1. isolated slab with 8 metal-atom layers built from bulk ferroelectric Pca21 Hf0.5Zr0.5O2 in the (101) orientation, [001] polar axis, Hf and Zr on alternating atomic planes, HCl adsorbed on both surfaces at 1 per 37 Å² each: LDA on r2SCAN+rVV10 geometries (remark: not checked against measurements; it may have no barrier to the lower form; sensitive to the arrangement of H; only metastable) vacuum-level shift on going from the negatively to the positively polarised face -1.74 eV